When Pb3Mg3Se5Te (P3m1) is calculated with GGA-PBEsol, the volume is 32 Å³ per atom.